HISS run on threefold-coordinated Si atom bonded to two O and one Si near the interface of SiO2 on Si0.75Ge0.25(110) strained to the in-plane lattice constant of Si, 1.4 Å into the amorphous SiO2 from interface 1, total charge +1, reaction: Si-H → bare Si + H in a nearby bond (remark: one path at one site in one model; the same calculation in HSE06 missed its lab check) finished: energy of the transition state relative to the neutral passivated site alone and a hole at the valence edge of Si0.75Ge0.25 = 3.04 eV, energy of the final state relative to the neutral passivated site alone and a hole at the valence edge of Si0.75Ge0.25 = 2.44 eV
r2SCAN meta-GGA run on Si dangling bond backed by two Si and one Ge near the interface of the HfO2/SiO2 stack on Si0.75Ge0.25(001) strained to Si, 0.4 Å into the Si0.75Ge0.25 from interface 1, the upper (001) face of Si0.75Ge0.25 against SiO2, total charge +1, reaction: Si-H → bare Si + H in a nearby bond (remark: one path at one site in one model; the same calculation in HSE06 missed its lab check) finished: energy of the transition state relative to the neutral passivated site alone and a hole at the valence edge of Si0.75Ge0.25 = 2.56 eV